Simulation summary

When In4P3As (P-4m2) is calculated with PBEsol, the V/N is 26.0 A^3/atom.